crystal, system, functional, remark, isotropic ²⁷Al hyperfine coupling a [MHz], axial ²⁷Al hyperfine coupling b (A∥ = a + 2b) [MHz]
wurtzite AlN, "Be_Al–Hf_Al complex, charge -1, spin 1/2, about C1 symmetry, nucleus: Al with 4 N at 1.87 to 1.90 Å, 5.41 Å from the atom with the most spin", HSE06, the isotropic part lacks core polarization, 20.0, 0.94
corundum (Al2O3), "Mg_Al–Mg_Al complex, charge -1, spin 1/2, about C1 symmetry, nucleus: Al with 6 O at 1.83 to 1.95 Å, 1.95 Å from the atom with the most spin", PBEsol on HSE06 geometries, the isotropic part lacks core polarization, -10.4, 0.48